First-principles data

[DFT-PBEsol] SnPbSeS (space group I-4m2, no. 119) (remark: doubtful: the cell and its end members may not have kept one structure): ΔE_mix vs. P4/mmm SnPbSe2 and P4/mmm SnPbS2 = 8.433 meV atom⁻¹